Calculated properties

Calculations on monoclinic carbon dioxide (CO2) (C2) (-4.5% isotropic strain within the (001) plane) with PET-MAD-S 1.6+D3(BJ) (machine-learned potential) yield an E_strained − E_unstrained of 35.87 meV/atom and a mean biaxial stress (tension positive) of -14.78 GPa.
With r2SCAN, we obtain for MgZnSSe (P3m1) (+2% biaxial strain in the (0001) plane) an E_strained − E_unstrained of 5.857 meV/atom and a mean biaxial stress (tension positive) of 2.065 GPa.
With PBEsol, we obtain for rhombohedral SnSi4 (R3m) (-2.4% isotropic strain within the (0001) plane) an E_strained − E_unstrained of 13.67 meV/atom and a mean biaxial stress (tension positive) of -4.121 GPa.
With PET-OMat-S (machine-learned potential), we obtain for orthorhombic TaSr2ScO6 (Pmm2) (uniaxial strain ∥ [100]: +0.5%) an E_strained − E_unstrained of 0.275 meV/atom and a uniaxial stress (tension positive) of 1.316 GPa.
Calculations on monoclinic Zn3Mg2O5 (Cm) (-1.2% isotropic strain within the (001) plane) with rigid-ion Morse (force field) yield an E_strained − E_unstrained of 1.236 meV/atom and a mean biaxial stress (tension positive) of -1.413 GPa.
With PET-OMat-S (machine-learned potential), we obtain for In3GaAl2N6 (P3m1) (+2.4% biaxial strain in the (11-20) plane) an E_strained − E_unstrained of 13.95 meV/atom and a mean biaxial stress (tension positive) of 6.807 GPa.
Calculations on rhombohedral zinc tin trioxide (ZnSnO3) (R32) (-2.4% isotropic strain within the (0001) plane) with rigid-ion Morse (force field) yield an E_strained − E_unstrained of 13.30 meV/atom and a mean biaxial stress (tension positive) of -8.246 GPa.
With EAM (force field), we obtain for Ti2W3 (Fmmm) (-0.75% biaxial strain in the (010) plane) an E_strained − E_unstrained of 2.391 meV/atom and a mean biaxial stress (tension positive) of -3.130 GPa.
With vdW-DF-cx, we obtain for orthorhombic AlGaB2N4 (Amm2) (uniaxial [100] strain of +2%, laterally clamped) an E_strained − E_unstrained of 5.361 meV/atom and a uniaxial stress (tension positive) of 9.995 GPa.
Calculations on CaHfNi2C2 (P-4m2) (-2% biaxial strain in the (001) plane) with AM05 (remark: doubtful) yield an E_strained − E_unstrained of 14.78 meV/atom.
With SevenNet-l3i5 (machine-learned potential), we obtain for tetragonal SnCa6GeO2 (P4/mmm) (+2.4% isotropic strain within the (001) plane) an E_strained − E_unstrained of 7.963 meV/atom and a mean biaxial stress (tension positive) of 2.320 GPa.
Calculations on a sheet of PtPdSe2S2 (+1.5% uniaxial strain along a shortest lattice vector) with MACE-MPA-0 (machine-learned potential) yield an E_strained − E_unstrained of 2.287 meV/atom and a σ_2D (uniaxial, tensile positive) of 0.895 N/m.
Calculations on monoclinic Ge2STe (Cm) (uniaxial strain ∥ [100]: -2.4%) with PBEsol yield an E_strained − E_unstrained of 2.258 meV/atom and a uniaxial stress (tension positive) of -1.301 GPa.
With PET-MAD-S 1.6 (machine-learned potential), we obtain for CsRbSnF6 (P3m1) (+1% biaxial strain in the (10-10) plane) an E_strained − E_unstrained of 0.456 meV/atom and a mean biaxial stress (tension positive) of 0.431 GPa.
With r2SCAN, we obtain for orthorhombic GaInSeTe (Fmmm) (+1.5% isotropic strain within the (001) plane) an E_strained − E_unstrained of 2.136 meV/atom and a mean biaxial stress (tension positive) of 0.836 GPa.
Calculations on 2H-tungsten(IV) selenide (P6_3/mmc) ((0001) plane strained biaxially by -3%, remaining dimensions unchanged) with rVV10 yield an E_strained − E_unstrained of 27.88 meV/atom and a mean biaxial stress (tension positive) of -7.368 GPa.
Calculations on Nb3AsP2 (Cm) (+0.75% biaxial strain in the (001) plane) with PET-OMAD-S (machine-learned potential) yield an E_strained − E_unstrained of 1.398 meV/atom and a mean biaxial stress (tension positive) of 1.881 GPa.
With MACE-MPA-0 (machine-learned potential), we obtain for trigonal MoZrN2 (P-3m1) (uniaxial strain ∥ [1-100]: -1%) an E_strained − E_unstrained of 0.920 meV/atom and a uniaxial stress (tension positive) of -2.626 GPa.
With PET-MAD-S 1.6 (machine-learned potential), we obtain for orthorhombic MoW2O9 (Cmmm) (-1% isotropic strain within the (001) plane) an E_strained − E_unstrained of 4.406 meV/atom and a mean biaxial stress (tension positive) of -4.989 GPa.
With PET-OMat-S (machine-learned potential), we obtain for tetragonal V2HfH4 (I4_1/a) (-1.5% isotropic strain within the (001) plane) an E_strained − E_unstrained of 2.992 meV/atom and a mean biaxial stress (tension positive) of -3.930 GPa.
With PET-OMat-S (machine-learned potential), we obtain for orthorhombic InAuMg2 (Pmm2) (-1% isotropic strain within the (010) plane) an E_strained − E_unstrained of 1.096 meV/atom and a mean biaxial stress (tension positive) of -0.808 GPa.
Calculations on 2H-carborundum (uniaxial strain ∥ [1-100]: -3%) with LDA yield an E_strained − E_unstrained of 14.45 meV/atom and a uniaxial stress (tension positive) of -15.08 GPa.
Calculations on NaCl-type sodium hydride ((001) plane strained biaxially by +2%, remaining dimensions unchanged) with r2SCAN yield an E_strained − E_unstrained of 1.075 meV/atom and a mean biaxial stress (tension positive) of 1.121 GPa.
With MACE-MPA-0 (machine-learned potential), we obtain for tetragonal ZnHgSiSe2S2 (P-4) ((110) plane strained biaxially by +3%, remaining dimensions unchanged) an E_strained − E_unstrained of 10.13 meV/atom and a mean biaxial stress (tension positive) of 2.027 GPa.
Calculations on CsNiCl3-type cesium cadmium tribromide (uniaxial strain ∥ [0001]: +1%) with PBEsol yield an E_strained − E_unstrained of 0.220 meV/atom and a uniaxial stress (tension positive) of 0.292 GPa.
Calculations on 3R-tungsten(IV) sulfide (-4.5% isotropic strain within the (0001) plane) with PET-OMAD-S+D3(BJ) (machine-learned potential) yield an E_strained − E_unstrained of 76.01 meV/atom and a mean biaxial stress (tension positive) of -17.52 GPa.
Calculations on monoclinic Si3Ge3N8 (Pm) (-2.25% isotropic strain within the (001) plane) with PBEsol yield an E_strained − E_unstrained of 14.90 meV/atom and a mean biaxial stress (tension positive) of -9.537 GPa.
With PBE, we obtain for monoclinic AlScGaInO6 (Cm) (-0.75% isotropic strain within the (001) plane) an E_strained − E_unstrained of 1.406 meV/atom and a mean biaxial stress (tension positive) of -2.198 GPa.
With AIREBO (force field), we obtain for a 2D sheet of carbon (C) (isotropic in-plane strain of -1%) an E_strained − E_unstrained of 7.170 meV/atom and a mean normal membrane stress (tension positive) of -4.663 N/m.
Calculations on monoclinic AlGa3P4 (Cm) (+2% isotropic strain within the (010) plane) with GFN1-xTB (tight binding) yield an E_strained − E_unstrained of 7.679 meV/atom and a mean biaxial stress (tension positive) of 2.710 GPa.
Calculations on rhombohedral GeSi3 (R3m) (+1% isotropic strain within the (0001) plane) with PBEsol yield an E_strained − E_unstrained of 2.588 meV/atom and a mean biaxial stress (tension positive) of 1.985 GPa.
With PET-OMat-S (machine-learned potential), we obtain for cubic nonacobalt octasulfide (Co9S8) (Fm-3m) (uniaxial strain ∥ [001]: -2%) an E_strained − E_unstrained of 2.487 meV/atom and a uniaxial stress (tension positive) of -3.103 GPa.